Simulation summary

We ran r²SCAN+rVV10 on Ta4WSSe9 (R3m) and found that its crystal density is 8.459 g/cm3, its average nearest-neighbor distance ⟨dNN⟩ is 2.564 Å, its lattice constant a is 3.411 Å, its c lattice constant is 96.47 Å and its average distance from the W site to its 6 nearest neighbors is 2.553 Å.

We ran PET-OMat-S (machine-learned potential) on BaMg2Cd3 (P4/mmm) and found that its C44 is 22.46 GPa, its isotropic Poisson ratio (VRH) is 0.291, its aggregate compressional wave velocity VP is 2.989 km/s, its polycrystalline transverse sound velocity is 1.622 km/s and its elastic Debye temperature θD is 180.5 K.

We ran vdW-DF-C09 on NbTaLa₂O₈ (No. 30) (at 12 GPa) and found that its calculated lowest direct band-gap energy E_dir is 4.265 eV.

We ran DFT-PBEsol on Pt₄RhFe (No. 38) (on the lattice of FeRhNi4) and found that its density of states within about 0.2 eV of the Fermi energy is 1.048 states/eV per atom, its spin polarization ratio near the Fermi energy is 23.46 % and its maximum local spin moment is 2.425 μ_B.

When Ga₅IrU (No. 123) is calculated with DFT-r2SCAN, the density of states within about 0.2 eV of the Fermi energy is 0.406 states/eV per atom.

When Ga₃ZnLa (No. 119) (+1.8% shear strain between [100] and [001]) is calculated with DFT-r2SCAN (remark: doubtful), the minimum first-shell distance around La is 3.273 Å.

We ran DFT-HSE06 on Al₄InAs₄Sb (No. 160) (+1% biaxial strain in the (0001) plane, other dimensions held) and found that its electron effective mass is 0.10 mₑ.

When Cu3PSSe3 (Cm) is calculated with MN15 (remark: doubtful), the calculated lowest direct band-gap energy E_dir is 3.555 eV.